Computed values

When the etch step *RuF5 + *F → RuF6(g) (the Ru is an adatom, and takes F from the terrace) on Ru(0001) with 4.0×10¹⁴ cm⁻² F adsorbed on the terrace (1.01 nm² surface cell) is calculated with rev-vdW-DF2//r²SCAN+rVV10 (remark: not checked against measurements), the reaction energy to the adsorbed product in its lowest form found is 1.25 eV.

We ran optB88-vdW//rev-vdW-DF2 on the elementary step CH3C(CH3)O* + O* → CH3C(CH2)O* + OH* on Mo(110) (remark: not checked against measurements) and found that its energy of reaction with all species adsorbed separately is 0.55 eV.